Simulation summary

Crystal & Symmetry & System & Method & Remark & Top optical phonon [cm-1] \\
\hline
tetragonal Al2InYN4 & No. 82 & ε_biax = +4.5% in the (001) plane & DFT-PBEsol & without LO-TO splitting & 665 \\